Calculated properties

According to MVS, the (010) facet of Bi$_{3}$AsTe$_{3}$ (space group No. 11) (10.8 Å thick layer) has an electron work function of 4.6 eV.
At the HSE06 level, the (10$\bar{1}$0) facet of Zr$_{2}$CoGa$_{3}$ (space group No. 194) (13.5 Å thick layer) shows an electron work function of 3.7 eV.
According to HSE06, a (110)-cut slab of Pt$_{3}$Cu (~10 Å thick ({100} of the parent cubic lattice), outermost Pt replaced by Ni) (remark: doubtful) has an electron work function of 4.1 eV.
At the HSE06 level, the (10$\bar{1}$0) facet of Ti$_{5}$Ni$_{7}$ (space group No. 164) (8.2 Å thick layer) shows an electron work function of 4.0 eV.